DFT results

With rev-vdW-DF2, we obtain for the band of the O-H stretch of hydrogen-bonded OH bonded to Si (the higher in wavenumber of 2 such; one mode per cell) at the reacting site before the step (O)2Hf(NEtMe)2* + H2O → (O)2Hf(NEtMe)(OH)* + HNEtMe (earlier: Hf(NEtMe)4 binds at O-H and loses NEtMe as HNEtMe, then the grafted group loses NEtMe as HNEtMe to another O-H) on amorphous SiO₂ surface carrying 4.1 × 10¹⁴ OH/cm² (computational cell 1.5 nm² in area) (remark: one small patch, and a learned potential made the glass) an average bond length for the stretching mode of 0.984 Å.